benzene adsorbed on bare Si(100), with buckled dimers (p(2×2)), 0.85 intact molecules per nm²; r2SCAN+rVV10; adsorption-induced deformation energy of the surface 1.63 eV; deformation energy of the adsorbate 6.57 eV; adsorbate-slab interaction energy, excluding deformation energies -9.97 eV; nonlocal correlation contribution to the adsorption energy (dispersion) -0.37 eV
pyrrole adsorbed on amorphous SiO2 with 4.1 OH per nm², 0.69 intact molecules per nm²; r2SCAN+rVV10 (remark: one small patch, and a learned potential made the glass; the surface is metastable, as it has a lower form); adsorption-induced deformation energy of the surface 0.12 eV; deformation energy of the adsorbate 0.01 eV; adsorbate-slab interaction energy, excluding deformation energies -0.90 eV; nonlocal correlation contribution to the adsorption energy (dispersion) -0.25 eV
AlMe2(OiPr) adsorbed on 4H-SiC(0001), with one OH on each top Si atom, 1.02 intact molecules per nm²; r2SCAN+rVV10 (remark: an idealized termination); adsorption-induced deformation energy of the surface 1.01 eV; deformation energy of the adsorbate 0.84 eV; adsorbate-slab interaction energy, excluding deformation energies -3.31 eV; nonlocal correlation contribution to the adsorption energy (dispersion) -0.53 eV
AsH3 adsorbed on Ge(100)-(2×1), with one Cl on each dimer atom, coverage 0.78 per nm², intact; r2SCAN+rVV10; adsorption-induced deformation energy of the surface 0.00 eV; deformation energy of the adsorbate 0.00 eV; adsorbate-slab interaction energy, excluding deformation energies -0.16 eV; nonlocal correlation contribution to the adsorption energy (dispersion) -0.10 eV; ΔE_ZPE on adsorption 0.02 eV; ω_max of the adsorbate (harmonic) 2212 cm⁻¹
atomic F adsorbed on amorphous HfO2 with 6.7 F per nm², adsorbate loading of 0.84 per nm²; r2SCAN+rVV10 (remark: one small patch, and a learned potential made the glass; the surface is metastable, as it has a lower form); adsorption-induced deformation energy of the surface 2.00 eV; adsorbate-slab interaction energy, excluding deformation energies -4.91 eV; nonlocal correlation contribution to the adsorption energy (dispersion) -0.06 eV; ΔE_ZPE on adsorption 0.05 eV; ω_max of the adsorbate (harmonic) 565 cm⁻¹
O₂ adsorbed on GaN(0001) with NH₂ on 3/4 of the top Ga atoms and NH₃ on the remaining 1/4, 0.95 intact molecules per nm²; r2SCAN+rVV10 (remark: the slab has an unscreened polarization field); adsorption-induced deformation energy of the surface 0.00 eV; deformation energy of the adsorbate 0.00 eV; adsorbate-slab interaction energy, excluding deformation energies -0.13 eV; nonlocal correlation contribution to the adsorption energy (dispersion) -0.08 eV; ΔE_ZPE on adsorption 0.01 eV; ω_max of the adsorbate (harmonic) 1615 cm⁻¹
Zr(NEtMe)4 adsorbed on bare α-Al2O3(0001), coverage 0.73 per nm², intact; r2SCAN+rVV10; adsorption-induced deformation energy of the surface 1.55 eV; deformation energy of the adsorbate 3.95 eV; adsorbate-slab interaction energy, excluding deformation energies -11.78 eV; nonlocal correlation contribution to the adsorption energy (dispersion) -1.25 eV
iPrOH adsorbed on bare C54-TiSi2(001), 0.64 intact molecules per nm²; r2SCAN+rVV10 (remark: the thin slab distorts; the surface is metastable, as it has a lower form); adsorption-induced deformation energy of the surface 0.06 eV; deformation energy of the adsorbate 0.05 eV; adsorbate-slab interaction energy, excluding deformation energies -1.42 eV; nonlocal correlation contribution to the adsorption energy (dispersion) -0.28 eV
CH4 adsorbed on β-Si3N4(0001) with 6.0 NH2 and 6.0 NH per nm², coverage 0.67 per nm², intact; r2SCAN+rVV10; adsorption-induced deformation energy of the surface 0.00 eV; deformation energy of the adsorbate 0.00 eV; adsorbate-slab interaction energy, excluding deformation energies -0.15 eV; nonlocal correlation contribution to the adsorption energy (dispersion) -0.09 eV; ΔE_ZPE on adsorption 0.02 eV; ω_max of the adsorbate (harmonic) 3154 cm⁻¹
SiMe3(OH) adsorbed on Si0.5Ge0.5(100)-(2×1), with one H on each dimer atom, 0.82 intact molecules per nm²; r2SCAN+rVV10 (remark: one random arrangement of the alloy); adsorption-induced deformation energy of the surface 0.01 eV; deformation energy of the adsorbate 0.00 eV; adsorbate-slab interaction energy, excluding deformation energies -0.40 eV; nonlocal correlation contribution to the adsorption energy (dispersion) -0.27 eV
SiH₃ adsorbed on the clean NiSi(010) surface, indexed in the Pnma setting with b shortest, 0.89 intact molecules per nm²; r2SCAN+rVV10 (remark: the thin slab distorts; the surface is metastable, as it has a lower form; at best metastable, as a reacted form is lower in r2SCAN+rVV10); adsorption-induced deformation energy of the surface 0.43 eV; deformation energy of the adsorbate 0.55 eV; adsorbate-slab interaction energy, excluding deformation energies -3.72 eV; nonlocal correlation contribution to the adsorption energy (dispersion) -0.22 eV; ΔE_ZPE on adsorption 0.09 eV; ω_max of the adsorbate (harmonic) 2171 cm⁻¹
RuCpEt(CO)2 adsorbed on bare TiN(100), 0.86 intact molecules per nm²; r2SCAN+rVV10; adsorption-induced deformation energy of the surface 1.60 eV; deformation energy of the adsorbate 1.62 eV; adsorbate-slab interaction energy, excluding deformation energies -4.98 eV; nonlocal correlation contribution to the adsorption energy (dispersion) -0.74 eV
ScCp3 adsorbed on bare Cu(111), 1.14 intact molecules per nm²; r2SCAN+rVV10 (remark: partly dissociated, with a bond stretched by over 18%); adsorption-induced deformation energy of the surface 0.11 eV; deformation energy of the adsorbate 1.59 eV; adsorbate-slab interaction energy, excluding deformation energies -2.80 eV; nonlocal correlation contribution to the adsorption energy (dispersion) -1.06 eV
dicobalt hexacarbonyl tert-butylacetylene adsorbed on a free sheet of graphene, 0.77 intact molecules per nm²; r2SCAN+rVV10; adsorption-induced deformation energy of the surface 0.01 eV; deformation energy of the adsorbate 0.01 eV; adsorbate-slab interaction energy, excluding deformation energies -0.75 eV; nonlocal correlation contribution to the adsorption energy (dispersion) -0.59 eV
GaMe3 adsorbed on chlorinated rutile TiO2(110), with 2.6 terminal Cl and 2.6 bridging Cl per nm², 0.87 intact molecules per nm²; r2SCAN+rVV10 (remark: at best metastable, as a reacted form is lower in r2SCAN+rVV10); adsorption-induced deformation energy of the surface 0.38 eV; deformation energy of the adsorbate 0.33 eV; adsorbate-slab interaction energy, excluding deformation energies -1.62 eV; nonlocal correlation contribution to the adsorption energy (dispersion) -0.42 eV
O2 adsorbed on bare rutile SnO2(110), coverage 0.78 per nm², intact; r2SCAN+rVV10; adsorption-induced deformation energy of the surface 0.01 eV; deformation energy of the adsorbate 0.00 eV; adsorbate-slab interaction energy, excluding deformation energies -0.35 eV; nonlocal correlation contribution to the adsorption energy (dispersion) -0.13 eV; ΔE_ZPE on adsorption 0.03 eV; ω_max of the adsorbate (harmonic) 1570 cm⁻¹